Simulation summary

We ran DFT-PBEsol on anatase TiO₂ co-doped with 1 Dy on Ti and 1 F on O sites per 8 formula units (lowest-energy arrangement identified, unstressed, Cm, a ≤ b in the ideal anatase setting) (remark: not checked against measurements; the anatase cell is probably only metastable; the cell is polar, so this may be a frozen ferroelectric's response; includes local shifts around the defects) and found that its polarization estimated from nominal ionic charges is 5.2 μC/cm².
When CaTiO₃ (perovskite, 8 f.u. cell, 1 Al in place of Ti, 1 F in place of O) (minimum-energy configuration among those sampled, fully optimized, P1 symmetry, a ≤ b ≤ c in pseudocubic notation) is calculated with DFT (LDA) (remark: not checked against measurements; the cell is polar, so this may be a frozen ferroelectric's response; includes local shifts around the defects), the polarization estimated from nominal ionic charges is 4.0 μC/cm².
We ran r2SCAN+rVV10 on anatase TiO₂ co-doped with 1 La substituting for Ti and 1 interstitial H per 8 formula units (most stable arrangement identified, P1 cell fully relaxed at 0 GPa, ideal anatase axis convention with a ≤ b) (remark: not checked against measurements; the cell is polar, so this may be a frozen ferroelectric's response; includes local shifts around the defects) and found that its polarization estimated from nominal ionic charges is 6.8 μC/cm².
We ran DFT (LDA) on perovskite (SrTiO₃)_4 containing 1 substitutional Zr at Ti positions ((110) film, +2% epitaxial strain, P1 structure, pseudocubic cell with a ≤ b) (remark: not checked against measurements; for one orientation of the dopants; the cell is polar, so this may be a frozen ferroelectric's response; omits the quantum motion that keeps real SrTiO3 non-polar; includes local shifts around the defects) and found that its polarization estimated from nominal ionic charges is 14.6 μC/cm².
We ran DFT (LDA) on perovskite-type SrTiO₃ with 1 Ti atom and 2 O atoms removed from a cell of 4 formula units (most favorable arrangement found, cell and ions relaxed, space group Cm (No. 8), referred to pseudo-cubic axes a ≤ b ≤ c) (remark: not checked against measurements; functionals disagree on whether it's polar; the cell is polar, so this may be a frozen ferroelectric's response; omits the quantum motion that keeps real SrTiO3 non-polar; includes local shifts around the defects) and found that its polarization estimated from nominal ionic charges is 16.1 μC/cm².
When anatase TiO₂ co-doped with 2 V on Ti and 2 N on O sites per 8 formula units (most stable arrangement identified, P21 cell fully relaxed at 0 GPa, ideal anatase axis convention with a ≤ b) is calculated with DFT-PBEsol (remark: not checked against measurements; the cell is polar, so this may be a frozen ferroelectric's response; includes local shifts around the defects), the polarization estimated from nominal ionic charges is 10.7 μC/cm².
We ran DFT-PBEsol on BaTiO₃ (perovskite, 8 f.u. cell, 1 Al in place of Ti, 1 F in place of O) (most favorable arrangement found, cell and ions relaxed, space group Cm (No. 8), referred to pseudo-cubic axes a ≤ b ≤ c) (remark: not checked against measurements; the cell is polar, so this may be a frozen ferroelectric's response; includes local shifts around the defects) and found that its polarization estimated from nominal ionic charges is 18.5 μC/cm².
We ran DFT-PBEsol on rutile-type TiO₂ with 2 substitutional B on the Ti sublattice and 1 vacancy on the O sublattice per 12-formula-unit cell (most stable configuration found, cell and ions fully relaxed, P1 symmetry, ideal rutile axes (a ≤ b)) (remark: not checked against measurements; the rutile cell is partly reconstructed; the rutile cell can't hold a distortion that may lower it; the cell is polar, so this may be a frozen ferroelectric's response; undoped rutile TiO2 comes out much too soft; includes local shifts around the defects) and found that its polarization estimated from nominal ionic charges is 22.5 μC/cm².
We ran DFT-PBEsol on rutile-type TiO₂ with 1 substitutional Be on the Ti sublattice and 1 vacancy on the O sublattice per 16-formula-unit cell (most stable configuration found, cell and ions fully relaxed, P1 symmetry, ideal rutile axes (a ≤ b)) (remark: not checked against measurements; the rutile cell is partly reconstructed; the rutile cell can't hold a distortion that may lower it; the cell is polar, so this may be a frozen ferroelectric's response; undoped rutile TiO2 comes out much too soft; includes local shifts around the defects) and found that its polarization estimated from nominal ionic charges is 12.9 μC/cm².
We ran DFT-PBEsol on a (110) superlattice composed of the perovskites SrTiO₃ and BaZrO₃ (alternating 2 and 2 cation layers, zero stress, space group P2, pseudocubic axes with a ≤ b) (remark: not checked against measurements; the cell is polar, so this may be a frozen ferroelectric's response; omits the quantum motion that keeps real SrTiO3 non-polar) and found that its polarization estimated from nominal ionic charges is 18.8 μC/cm².
When a coherent rutile TiO₂/SnO₂ multilayer with periodic (100) stacking (period of 3 + 3 cation planes, relaxed to zero stress, P2, referred to the parent rutile axes) is calculated with DFT (LDA) (remark: not checked against measurements; the cell is polar, so this may be a frozen ferroelectric's response; undoped rutile TiO2 comes out much too soft), the polarization estimated from nominal ionic charges is 14.2 μC/cm².
When anatase TiO₂:Hf (1 Hf_Ti per 8 f.u.) ((001) film at +2% biaxial strain, space group P2, the ideal anatase cell's axes a ≤ b) is calculated with DFT (LDA) (remark: not checked against measurements; the cell is polar, so this may be a frozen ferroelectric's response; includes local shifts around the defects), the polarization estimated from nominal ionic charges is 1.9 μC/cm².
When anatase TiO2 with 1 Sr for Ti and 2 Ta for Ti in 8 formula units (lowest arrangement found, stress-free, space group P1, the ideal anatase cell's axes a ≤ b) is calculated with DFT-PBEsol (remark: not checked against measurements; the cell is polar, so this may be a frozen ferroelectric's response; includes local shifts around the defects), the polarization estimated from nominal ionic charges is 10.2 μC/cm².
We ran DFT-PBEsol on perovskite (SrTiO₃)_8 containing 1 substitutional Cd at Sr positions (stress-free, space group C2, pseudocubic axes a ≤ b ≤ c) (remark: not checked against measurements; functionals disagree on whether it's polar; the cell is polar, so this may be a frozen ferroelectric's response; omits the quantum motion that keeps real SrTiO3 non-polar; includes local shifts around the defects) and found that its polarization estimated from nominal ionic charges is 12.1 μC/cm².
We ran DFT (LDA) on anatase TiO₂ co-doped with 1 Al on Ti and 1 Cl on O sites per 16 formula units (most stable arrangement identified, P1 cell fully relaxed at 0 GPa, ideal anatase axis convention with a ≤ b) (remark: not checked against measurements; the cell is polar, so this may be a frozen ferroelectric's response; includes local shifts around the defects) and found that its polarization estimated from nominal ionic charges is 4.3 μC/cm².
When a rutile TiO₂ supercell (8 formula units) with 1 In and 1 P substituting for Ti atoms (most stable of the configurations tested, unstressed, monoclinic Cm, axes as in ideal rutile with a ≤ b) is calculated with DFT (LDA) (remark: not checked against measurements; the cell is polar, so this may be a frozen ferroelectric's response; undoped rutile TiO2 comes out much too soft; includes local shifts around the defects), the polarization estimated from nominal ionic charges is 19.1 μC/cm².
We ran DFT-PBEsol on perovskite PbTiO3 ((001) film at +1% biaxial strain, space group Amm2, pseudocubic axes a ≤ b) (remark: not checked against measurements; the cell is polar, so this may be a frozen ferroelectric's response) and found that its polarization estimated from nominal ionic charges is 50.2 μC/cm².
When rutile-type TiO₂ with 2 substitutional Al on the Ti sublattice and 1 vacancy on the O sublattice per 16-formula-unit cell (lowest arrangement found, (001) film at -2% biaxial strain, space group Fmm2, the ideal rutile cell's axes a ≤ b) is calculated with DFT (LDA) (remark: not checked against measurements; the rutile cell can't hold a distortion that may lower it; functionals disagree on whether it's polar; the cell is polar, so this may be a frozen ferroelectric's response; undoped rutile TiO2 comes out much too soft; includes local shifts around the defects), the polarization estimated from nominal ionic charges is 7.5 μC/cm².
When perovskite SrTiO3 with 1 Ba for Sr in 8 formula units (stress-free, space group R3m, pseudocubic axes a ≤ b ≤ c) is calculated with r2SCAN+rVV10 (remark: not checked against measurements; functionals disagree on how polar it is; the cell is polar, so this may be a frozen ferroelectric's response; omits the quantum motion that keeps real SrTiO3 non-polar; includes local shifts around the defects), the polarization estimated from nominal ionic charges is 11.5 μC/cm².
We ran r2SCAN+rVV10 on perovskite SrTiO3 with 1 Zr for Ti in 4 formula units ((001) film clamped to the lattice of SrRuO3, space group P4, pseudocubic axes a ≤ b) (remark: not checked against measurements; functionals give different space groups; for one orientation of the dopants; the cell is polar, so this may be a frozen ferroelectric's response; omits the quantum motion that keeps real SrTiO3 non-polar; includes local shifts around the defects) and found that its polarization estimated from nominal ionic charges is 10.4 μC/cm².
We ran DFT-PBEsol on perovskite (SrTiO₃)_8 containing 4 substitutional Sn at Ti positions (one SQS supercell, zero stress, Cc symmetry, apc ≤ bpc ≤ cpc) (remark: not checked against measurements; the cell is polar, so this may be a frozen ferroelectric's response; its symmetry isn't settled; omits the quantum motion that keeps real SrTiO3 non-polar; includes local shifts around the defects) and found that its polarization estimated from nominal ionic charges is 7.9 μC/cm².
We ran r2SCAN+rVV10 on (Y, Ta) co-doped anatase TiO₂ (1 Y_Ti + 1 Ta_Ti in 16 f.u.) (most stable arrangement identified, P1 cell fully relaxed at 0 GPa, ideal anatase axis convention with a ≤ b) (remark: not checked against measurements; the cell is polar, so this may be a frozen ferroelectric's response; includes local shifts around the defects) and found that its polarization estimated from nominal ionic charges is 2.3 μC/cm².
We ran DFT-PBEsol on anatase TiO₂ co-doped with 1 Lu on Ti and 1 F on O sites per 8 formula units (lowest arrangement found, stress-free, space group Cmm2, the ideal anatase cell's axes a ≤ b) (remark: not checked against measurements; the cell is polar, so this may be a frozen ferroelectric's response; includes local shifts around the defects) and found that its polarization estimated from nominal ionic charges is 4.6 μC/cm².
We ran r2SCAN+rVV10 on perovskite-type KNbO₃ (biaxially strained (001) film, ε = +2%, Amm2 structure, pseudocubic axes apc ≤ bpc) (remark: not checked against measurements; the cell is polar, so this may be a frozen ferroelectric's response) and found that its polarization estimated from nominal ionic charges is 31.7 μC/cm².
When perovskite (BaTiO₃)_8 containing 6 substitutional Hf at Ti positions (one quasi-random cell, stress-free, space group Pmc21, pseudocubic axes a ≤ b ≤ c) is calculated with DFT (LDA) (remark: not checked against measurements; the cell is polar, so this may be a frozen ferroelectric's response; its symmetry isn't settled; includes local shifts around the defects), the polarization estimated from nominal ionic charges is 7.3 μC/cm².
We ran r2SCAN+rVV10 on a rutile TiO₂ supercell (16 formula units) with 1 Ca and 2 Ta substituting for Ti atoms (most stable configuration found, cell and ions fully relaxed, P1 symmetry, ideal rutile axes (a ≤ b)) (remark: not checked against measurements; the rutile cell can't hold a distortion that may lower it; functionals disagree on how polar it is; the cell is polar, so this may be a frozen ferroelectric's response; undoped rutile TiO2 comes out much too soft; includes local shifts around the defects) and found that its polarization estimated from nominal ionic charges is 7.5 μC/cm².
We ran DFT-PBEsol on a coherent rutile TiO₂/ZrO₂ multilayer with periodic (100) stacking (period of 3 + 3 cation planes, relaxed to zero stress, P2, referred to the parent rutile axes) (remark: not checked against measurements; the cell is polar, so this may be a frozen ferroelectric's response; undoped rutile TiO2 comes out much too soft) and found that its polarization estimated from nominal ionic charges is 23.2 μC/cm².
When perovskite-type CdTiO₃ (stress-free, space group Pna21, pseudocubic axes a ≤ b ≤ c) is calculated with r2SCAN+rVV10 (remark: not checked against measurements; the cell is polar, so this may be a frozen ferroelectric's response), the polarization estimated from nominal ionic charges is 12.7 μC/cm².
We ran DFT-PBEsol on perovskite SrTiO3 with 1 Ba for Sr in 4 formula units ((001) film at +2% biaxial strain, space group Pm, pseudocubic axes a ≤ b) (remark: not checked against measurements; functionals give different space groups; for one orientation of the dopants; the cell is polar, so this may be a frozen ferroelectric's response; omits the quantum motion that keeps real SrTiO3 non-polar; includes local shifts around the defects) and found that its polarization estimated from nominal ionic charges is 27.5 μC/cm².
When perovskite (SrTiO₃)_4 containing 1 substitutional Ba at Sr positions ((001) film clamped to the lattice of SrMoO3, space group Pmm2, pseudocubic axes a ≤ b) is calculated with DFT-PBEsol (remark: not checked against measurements; for one orientation of the dopants; the cell is polar, so this may be a frozen ferroelectric's response; its symmetry isn't settled; omits the quantum motion that keeps real SrTiO3 non-polar; includes local shifts around the defects), the polarization estimated from nominal ionic charges is 20.7 μC/cm².
We ran DFT-PBEsol on La-doped rutile TiO₂ with 1 La replacing Ti and 1 interstitial Li per 8 formula units (most stable configuration found, cell and ions fully relaxed, P1 symmetry, ideal rutile axes (a ≤ b)) (remark: not checked against measurements; the rutile cell is partly reconstructed; the cell is polar, so this may be a frozen ferroelectric's response; undoped rutile TiO2 comes out much too soft; includes local shifts around the defects) and found that its polarization estimated from nominal ionic charges is 24.0 μC/cm².
When rutile TiO2 with 1 Mg for Ti and 1 O vacancy in 8 formula units (lowest arrangement found, (110) film at +2% biaxial strain, space group P1, the ideal rutile cell's axes a ≤ b) is calculated with DFT-PBEsol (remark: not checked against measurements; for one orientation of the dopants; the cell is polar, so this may be a frozen ferroelectric's response; undoped rutile TiO2 comes out much too soft; includes local shifts around the defects), the polarization estimated from nominal ionic charges is 14.1 μC/cm².